Calculations on C9H4ClN3S2 (P21/c, No. 14) with rVV10 yield a minimum optical phonon frequency ω_min at the Γ point (imaginary modes negative) of 25.09 1/cm.
With MACE-MPA-0 (machine-learned potential), we obtain for Mg2Ni2Al (Immm, No. 71) a minimum optical phonon frequency ω_min at the Γ point (imaginary modes negative) of 129.4 1/cm.
With GGA-PBEsol, we obtain for VIr4Fe3 (I4/mmm) (remark: not the ground state; doubtful: it relaxed to a cell whose proportions differ from the given one's by over 8%) a minimum optical phonon frequency ω_min at the Γ point (imaginary modes negative) of 91.37 1/cm.
Calculations on Ba4Ga3Ge (Pmm2, No. 25) with MACE-MPA-0 (machine-learned potential) yield a minimum optical phonon frequency ω_min at the Γ point (imaginary modes negative) of 20.24 1/cm.
Calculations on CoNiAs (P4/nmm, No. 129) with MACE-MPA-0 (machine-learned potential) yield a minimum optical phonon frequency ω_min at the Γ point (imaginary modes negative) of 63.40 1/cm.
Calculations on ScPt5Sb (P4/mmm, No. 123) with HSE yield a minimum optical phonon frequency ω_min at the Γ point (imaginary modes negative) of 85.53 1/cm.
Calculations on LuCuSn2 (P4/nmm, No. 129) with PET-OMAD-S (machine-learned potential) yield a minimum optical phonon frequency ω_min at the Γ point (imaginary modes negative) of 45.96 1/cm.
With HSE, we obtain for V2WFe (Fm-3m, No. 225) a minimum optical phonon frequency ω_min at the Γ point (imaginary modes negative) of 239.4 1/cm.